DFT results

unsupported (101) slab of rutile TiO2 (space group P42/mnm) containing 6 cation layers, 2 adsorbed HCl per face in a 2×1 cell (50 Å²) by LDA on r²SCAN+rVV10 geometries (remark: not checked against measurements; these methods wrongly put other TiO2 phases below rutile) → ΔE vs. bulk rutile (P42/mnm) + free HCl at 0 K 43.5 meV per cation